DFT results

DD-PBE0 on HSE06 geometries gives C on N's site next to a vacancy of N in BN (F-43m) (charge -1, spin 1/2, about Cs symmetry, nucleus: B with 3 N at 1.53 to 1.60 Å, with the most spin) (remark: the sign means little, as η is near 1) a boron-11 quadrupole coupling constant (QCC) of 0.39 MHz.